Crystal & Space group & System & Functional & Lowest optical phonon at the zone centre (negative if imaginary) [cm⁻¹] \\
\hline
CoPdB2 & Pmc21 & - & DFT-PBEsol & 125.9 \\
hcp nickel & - & -1% biaxial strain in the (10-10) plane & MACE-MPA-0 (machine-learned potential) & 138.3 \\
Ag$_{4}$MoNi$_{3}$ & R3m, No. 160 & - & PET-OMat-S (machine-learned potential) & 35.62 \\
Ag$_{2}$CaGe & Fm$\bar{3}$m, No. 225 & - & hybrid DFT (HSE06) & 80.94 \\
Ge$_{2}$Ni$_{3}$Pt & P4mm, No. 99 & - & PET-OMat-S (machine-learned potential) & 73.89 \\
ordered Mg$_{0.5}$Hg$_{0.5}$S & C2/c, No. 15 & - & MACE-MPA-0+D3(BJ) (machine-learned potential) & 22.78 \\
ordered Cd$_{0.2}$Zn$_{0.8}$O & I4/mmm, No. 139 & - & DFT-PBEsol & 71.35 \\
Sc$_{2}$Se$_{3}$ (scandium sesquiselenide) & R$\bar{3}$, No. 148 & - & SevenNet-l3i5 (machine-learned potential) & 86.81 \\